Calculated properties

NH3* dissociation to NH2* + H* on F/Ir(211) with 14.6 F atoms/nm², 1.09 nm² cell
functional: r2SCAN+rVV10//rev-vdW-DF2
remark: the same calculation in rev-vdW-DF2 missed its lab check on clean surfaces' barriers; the layer has a lower arrangement that the search missed; the barrier may be too high, as the path starts above the reactants' lowest state; the surface itself rearranges; the layer rearranges into a higher form than its reference, and a lower one may exist
activation barrier from the adsorbed reactant: 2.73 eV
energy of the transition state relative to the gas-phase reactant: 0.04 eV
energy of the transition state less that on the clean surface, both relative to the gas: 0.76 eV

free-standing (110) slab of tetragonal (P42/nmc) ZrO2 with 6 cation layers, indexed on a 3.6 × 3.6 × 5.2 Å cell, with 1 H2O taken up on each face per 26 Å² cell
functional: r2SCAN+rVV10
remark: not checked against measurements; it may have no barrier to the lower form; only metastable
energy above the lowest structure found for this film: 155 meV per cation

monoclinic Ga2O3, iron on the gallium site adjacent to lithium on the gallium site (FeGa–LiGa), charge -2, spin 5/2, on the Ga site with 6 O at a mean 2.00 Å and the Ga site with 6 O at a mean 2.00 Å, about C1 symmetry, nucleus: O with 1 Ga at 1.79 Å, 1 Fe at 1.86 Å and 1 Li at 2.06 Å, 1.86 Å from the atom with the most spin
functional: r2SCAN on HSE06 geometries
quadrupole coupling eQVzz/h of ¹⁷O: -3.93 MHz
net spin on the atom (in its Voronoi cell): 0.251 electrons

HfSiO4 in I41/amd, F on O's site next to Si on Hf's site, in its lowest form at each charge
functional: HSE06
remark: the supercell may bias an open shell's anisotropy; not checked against measurements
change in formation energy at a hydrostatic volume change of -1.5% (charge 0): 37 meV
change in formation energy at a hydrostatic volume change of +1.5% (charge 0): -70 meV
change in formation energy at +2% biaxial strain in the (001) plane (charge 0): -218 meV
change in formation energy at -1% strain under uniaxial stress along [100] in the most favourable orientation (charge 0): -56 meV
change in formation energy at +1% strain under uniaxial stress along [100] in the most favourable orientation (charge 0): -54 meV

bare β-Mo2N(001), ordered monolayer of the phosphonic acid C18H39O3P (R-PO(OH)2 → RPO3H* + ½ H2, R = octadecyl), 3.69 molecules per nm², 2 per cell
functional: r2SCAN+rVV10 on rev-vdW-DF2 geometries
remark: not checked against measurements; r2SCAN+rVV10's magnetism here may be an artefact
work function of the uncoated surface: 3.80 eV

amorphous HfO2 bearing 6.7 OH groups per square nanometer, Cl atom (in Cl2Hf; bonded to Hf; accepting an H bond from O) of the adsorbed product of the step O-H* + O-HfCl3* → (O)2HfCl2* + HCl (earlier: HfCl4 binds at O-H and loses Cl as HCl), coverage 0.84 per nm²
functional: r2SCAN ΔSCF on r2SCAN+rVV10 geometries
remark: not checked against measurements; one small patch, and a learned potential made the glass; the product may have lower forms
core-level Cl 2p3/2 binding-energy shift (relative to Cl bonded to Hf in gaseous HfCl4): -3.12 eV
initial-state part of the Cl 2p3/2 shift (relative to Cl bonded to Hf in gaseous HfCl4): -2.10 eV
final-state (screening) part of the Cl 2p3/2 shift (relative to Cl bonded to Hf in gaseous HfCl4): -1.02 eV

TS for gas-phase activation of CH4 by RuCl2(CO)2 via oxidative addition to form RuH(CH3)Cl2(CO)2, singlet path, step 2 of 2
functional: ωB97X-D3(BJ)
C-H distance (bond that the reaction breaks): 2.45 Å
C-H Mayer bond order (bond that the reaction breaks): 0.00
Ru-C distance (bond that the reaction forms): 2.07 Å
Ru-C Mayer bond order (bond that the reaction forms): 1.07
Ru-H distance (bond that the reaction forms): 1.57 Å
Ru-H Mayer bond order (bond that the reaction forms): 0.69

CH3 adsorbed on Rh(211) already carrying 9.4 CO adsorbates per square nanometre, 1.07 nm² cell
functional: optB88-vdW//rev-vdW-DF2
remark: the same calculation in rev-vdW-DF2 missed its lab check on clean surfaces; the layer rearranges into a higher form than its reference, and a lower one may exist
adsorption energy (negative if bound): -1.59 eV
change in adsorption energy from the clean surface (positive if weaker): 0.75 eV

AlN, tungsten on the aluminum site (WAl), charge +2, 1 unpaired electron
functional: r2SCAN
displacement of W from the lattice site: 0.14 Å

reaction H2* → 2 H* on Ru(10-15) precovered with 1.2 cymene per nm², 1.69 nm² cell, cymene: p-cymene
functional: RPBE//rev-vdW-DF2
remark: the clean surface's value is doubtful; the clean surface's cell may differ in width
energy of the transition state less that on the clean surface, both relative to the gas: -0.13 eV

α-quartz SiO2 in P3221, S on O's site next to a vacancy of Si, charge -1, spin 1/2, about C1 symmetry, nucleus: Si with 4 O at 1.58 to 1.65 Å, 3.23 Å from the atom with the most spin
functional: HSE06
remark: this charge is never the stable one
net spin on the atom (in its Voronoi cell): 0.011 electrons
net p spin on the atom (in its PAW sphere): 0.003 electrons
net d spin on the atom (in its PAW sphere): 0.006 electrons

a single N adatom on W(211)
functional: RPBE
remark: not checked against measurements
adsorption energy from the free atom (negative if bound): -6.365 eV

V2AlC in P6_3/mmc, diffusion of interstitial titanium
functional: r2SCAN
magnetic moment of Ti (at the transition state): 0.38 μB
relaxation volume (at the transition state): 19.7 Å³
shortest Ti-Al distance (at the transition state): 2.37 Å
shortest Ti-V distance (at the transition state): 2.46 Å

the gas-phase protolysis TiClI3 + HCl → TiCl2I2 + HI
functional: r2SCAN-D4//ωB97X-D3(BJ)
remark: the same calculation in ωB97M-V missed its lab check on activation energies
activation enthalpy at 298 K (from separated reactants, singlet path): 38.8 kJ/mol

ordered Ga0.875Al0.125As in F-43m, cobalt on the aluminum site (CoAl), an ordered alloy
functional: HSE06
remark: this method missed its lab check
highest stable charge: 0.00 e
lowest stable charge: -1 e

NiAl in Pm-3m, in shear on (001) along [100], other stresses relaxed
functional: r2SCAN
remark: past the first instability in r2SCAN
lowest phonon frequency (over a small supercell's wavevectors without the translations, negative if imaginary, at 19.2% shear strain): -1.51 THz

vapor-phase conversion of WH3(O)F and AlH3 into WH4(O) and AlH2F by exchange of ligands
functional: ωB97X-D3(BJ)
reaction entropy at 298 K and 1 bar: 17.5 J/(mol K)
zero-point contribution to the reaction enthalpy: 0.3 kJ/mol

BN in F-43m, interstitial H next to interstitial H, charge 0, C3v symmetry, local vibrational mode: the highest of 3, mainly a stretch of N-H
functional: HSE06 at r2SCAN's lattice
harmonic wavenumber: 3935 cm-1

amorphous oxide with a metal composition of In:Ga:Zn = 3:2:1, O atom (bonded to 2 In, 1 Ga and 1 Zn; 3.18 Å from the defect) at an O vacancy with one H 6.8 Å away (charge +1; as H on metal; the missing O was bonded to 2 In, 1 Ga and 1 Zn; the metals nearest to the vacant site are Zn at 1.9 Å, In at 1.9 Å, Ga at 2.3 Å, In at 2.5 Å and In at 3.4 Å)
functional: HSE06 on r2SCAN geometries
remark: such values missed their lab check; a learned potential made the glass; includes a lasting rearrangement of the glass
quadrupole coupling C_Q of ¹⁷O: 2.93 MHz

bixbyite Y2O3, aluminum on the yttrium site (AlY), on the Y site with 6 O neighbours at a mean 2.28 Å, net spin 0 μB at charge 0 and 1 μB at charge -1
functional: r2SCAN
remark: the carrier changes its orbital on the way; the host also self-traps holes; such barriers missed their lab check, and real ones can be far lower
classical capture barrier from the configuration-coordinate curves (hole capture at charge -1): 2.46 eV

NiCp(NO) adsorbed on Ni/Si-terminated NiSi(111) precovered with 5.2 CH3 per nm², 1.16 nm² cell
functional: rev-vdW-DF2
remark: the layer rearranges into a higher form than its reference, and a lower one may exist; an adsorbed state may be short-lived
net Bader charge on the adsorbate: -2.01 e
work function change on adsorption: -0.07 eV
highest harmonic wavenumber of the adsorbate: 3183 cm-1

c-In2O3, carbon on the oxygen site (CO), charge +3, spin 1/2, about C1 symmetry, nucleus: In with 5 O at 2.09 to 2.18 Å, 4.19 Å from the atom with the most spin
functional: PBEsol on HSE06 geometries
remark: this charge is never the stable one
quadrupole coupling eQVzz/h of ¹¹⁵In: 310 MHz
net spin on the atom (in its Voronoi cell): 0.015 electrons

amorphous oxide with a metal composition of In:Ga:Zn = 10:1:1, In atom (neighbours O at 2.08, 2.12, 2.14, 2.17 and 2.26 Å; nearest metal Zn at 2.92 Å; 2.4 Å from the defect) at an O vacancy (charge +2; the missing O was bonded to 4 In; nearest metals In at 2.1 Å, In at 2.4 Å, In at 2.4 Å, In at 2.7 Å and In at 3.6 Å)
functional: LAK ΔSCF on r2SCAN geometries
remark: not checked against measurements; a learned potential made the glass; without the cell's charged background, about 0.2 eV higher per unit of positive charge
core-level In 3d binding-energy shift (relative to its element's mean in the defect-free film): 0.20 eV

(01-12) FeF3 at the fivefold site, reaction FeCl* + 2 F* → Fe vacancy + FeF2Cl(g) at a top Fe atom (originally bonded to 5 F), 1.33 nm² cell
functional: rev-vdW-DF2//r2SCAN+rVV10
remark: not checked against measurements; a state may be metastable
desorption energy of the etch product: 3.62 eV